First-principles data

Formula, Symmetry, System, Theory, Remark, Hole effective mass m_h* harmonically averaged over directions [mₑ]
Sr4ZnCdSi4O2S12, P-4, +3% uniaxial strain along [100], r²SCAN, doubtful, 1.489
AgPbI₃, Cmcm, -, r²SCAN, -, 0.639